First-principles data

Formula  Symmetry  Case  Theory  Remark  Result
Co2Ni3  P4132, No. 213  -  DFT-r2SCAN  -  incompressibility 212 GPa
MnRu2Ga3  P4/mmm  -  DFT-r2SCAN  -  ρ 9.36 g/cm^3; energy above the convex hull of competing phases 61 meV atom⁻¹; E_coh 4.38 eV atom⁻¹; electronic density of states at the Fermi level N(E_F) 0.27 per eV per atom
(001)-oriented Ga18Se17 surface  C2/m, No. 12  slab: large  the study of adsorption in HSE06 (starting from r2SCAN+rVV10's structures)  at this coverage  energy of hydrogen adsorption with the Heyd–Scuseria–Ernzerhof (HSE06) functional 0.33 eV
MgSn2F10·2H2O  P-1, No. 2  -  DFT-HSE06  -  computed E_g (direct) 7.01 eV